Simulation summary

ordered Ge0.5Si0.5C (space group P3m1) was studied in LDA, where its frequency of the lowest Γ-point optical mode (negative values denote imaginary frequencies) equals 205.9 cm^-1. ordered Sr0.75Ca0.25Se (space group Cmmm) (-2.4% (001) biaxial strain, out-of-plane dimension fixed) was studied in GGA-PBE, where its frequency of the lowest Γ-point optical mode (negative values denote imaginary frequencies) equals 65.53 cm^-1. Within r²SCAN, ordered KCl0.5I0.5 (space group P4/mmm) (with the lattice vectors of Tl2ClI) is found to have a frequency of the lowest Γ-point optical mode (negative values denote imaginary frequencies) of 37.98 cm^-1, a mean high-frequency relative permittivity of 2.452, a polarization-averaged long-wavelength refractive index of 1.566 and a Δn (ne − no) of -0.010. ordered Mg0.5Zn0.5O (space group Cmmm) (+1.6% (001) biaxial strain, out-of-plane dimension fixed) was studied in r²SCAN, where its frequency of the lowest Γ-point optical mode (negative values denote imaginary frequencies) equals 80.80 cm^-1. Within GGA-PBEsol, dhcp Al is found to have a frequency of the lowest Γ-point optical mode (negative values denote imaginary frequencies) of 84.83 cm^-1. Within LDA, MoSTe (space group R3m) (-1.5% isotropic strain within the (0001) plane) is found to have a frequency of the lowest Γ-point optical mode (negative values denote imaginary frequencies) of 164.5 cm^-1. Pb2ZrSnO6 (space group P4/mmm) was studied in revPBE, where its frequency of the lowest Γ-point optical mode (negative values denote imaginary frequencies) equals -106.2 cm^-1. ordered AlP0.5As0.5 (space group R3m) was studied in GGA-PBEsol, where its frequency of the lowest Γ-point optical mode (negative values denote imaginary frequencies) equals 85.18 cm^-1, its mean high-frequency relative permittivity equals 8.898, its polarization-averaged long-wavelength refractive index equals 2.983 and its Δn (ne − no) equals 0.000. TaIr2Ag (space group Fm-3m) was studied in GGA-PBE, where its frequency of the lowest Γ-point optical mode (negative values denote imaginary frequencies) equals 128.3 cm^-1. BiVO3 (space group R3m) was studied in MACE-MPA-0 (machine-learned potential), where its frequency of the lowest Γ-point optical mode (negative values denote imaginary frequencies) equals 97.95 cm^-1. ordered ZnS0.5Se0.5 (space group P-4m2) was studied in GGA-PBEsol, where its frequency of the lowest Γ-point optical mode (negative values denote imaginary frequencies) equals 77.99 cm^-1, its mean high-frequency relative permittivity equals 6.736 and its polarization-averaged long-wavelength refractive index equals 2.595. Sr2ZrNbO6 (space group P4/mmm) was studied in SevenNet-l3i5 (machine-learned potential), where its frequency of the lowest Γ-point optical mode (negative values denote imaginary frequencies) equals -36.17 cm^-1. MgHf2O5 (space group Cmcm) was studied in SevenNet-0 (machine-learned potential), where its frequency of the lowest Γ-point optical mode (negative values denote imaginary frequencies) equals 62.33 cm^-1. B2NP (space group P-6m2) was studied in rVV10, where its frequency of the lowest Γ-point optical mode (negative values denote imaginary frequencies) equals -177.9 cm^-1. A free-standing 2D crystal of ZrTe2 (both in-plane lattice constants changed by +3%) was studied in GGA-PBE, where its frequency of the lowest Γ-point optical mode (negative values denote imaginary frequencies) equals 96.28 cm^-1. HfTaN2 (space group P-6m2) (+1% strain applied along the [0001] axis) was studied in GGA-PBEsol, where its frequency of the lowest Γ-point optical mode (negative values denote imaginary frequencies) equals 114.6 cm^-1.